DFT results

Q: What does DFT-PBEsol give for the (10-10) facet of zincite (zinc monoxide) (d_slab = 5.6 Å)?
A: The specific surface energy is 0.9 J m⁻².

Task: estimate the PBE0@PBE result for HfSiO4 [Cmmm].
Answer: calculated lowest direct bandgap 4.436 eV

Q: What does rigid-ion Morse (force field) give for ordered Ge0.25Si0.75O2 [C2]?
A: The volume per atom is 14 Å³ per atom.

Task: estimate the DFT-PBE result for the Mg_{Sn} defect (site 5 of 6) in Ge3Si5Sn6 [P1] (1 in every 12 substituted) (remark: doubtful).
Answer: substitution energy 0.4 eV

Q: What does DFT-PBEsol give for the (010) FeB-type titanium monosilicide surface [Pnma] (d_slab = 3.6 Å) (remark: doubtful: it includes the strain energy of another functional's geometry)?
A: The specific surface energy is 2.2 J m⁻².

Task: estimate the DFT-PBE result for the (100) Fe2Si2Y surface [I4/mmm] (d_slab = 3.9 Å) (remark: doubtful).
Answer: electron work function 4.3 eV

Q: What does DFT-PBEsol give for the (111) bcc indium metal surface (d_slab = 10.7 Å)?
A: The N(E) within ~0.2 eV of E_F is 0.521 states/eV per atom.

Task: estimate the DFT-PBEsol result for Zr substituting for Sn in a sheet of SnSe2 (1 in 12).
Answer: substitution energy -2.3 eV

Q: What does DFT-HSE06 give for an atomically thin sheet of S4SnZr [P2/m] (thickness of 4 layers)?
A: The calculated lowest direct bandgap is 1.669 eV.

Task: estimate the DFT-PBE result for the (010) ordered NbAs0.5P0.5 surface [Pc] (d_slab = 14.3 Å) (remark: doubtful: it includes the strain energy of another functional's geometry).
Answer: specific surface energy 1.8 J m⁻²

Task: estimate the BLYP result for the (010) Rh2O3(II)-type diindium trioxide surface (d_slab = 8.3 Å) (remark: doubtful: it includes the strain energy of another functional's geometry).
Answer: specific surface energy 1.1 J m⁻²

Task: estimate the DFT-PBEsol result for the (110) B2 AlIr surface (d_slab = 6.3 Å).
Answer: N(E) within ~0.2 eV of E_F 0.530 states/eV per atom

Task: estimate the DFT-PBEsol result for Mo2TaW3 [Amm2].
Answer: volume per atom 16 Å³ per atom

Task: estimate the DFT-PBEsol result for the (101) facet of reidite (zirconium(IV) silicate) [I4_1/a] (d_slab = 12.9 Å).
Answer: E_vac − E_CBM 2.3 eV

Q: What does LAK give for the Sb_{Ta} defect in MoSe4Ta [P-6m2] (1 in every 4 substituted) (remark: doubtful: it includes the strain energy of another functional's geometry)?
A: The substitution energy is 4.2 eV.

Q: What does DFT-PBEsol give for the (100) surface of Ti3MoN2 [Imm2] (8.3 Å film)?
A: The N(E) within ~0.2 eV of E_F is 0.751 states/eV per atom.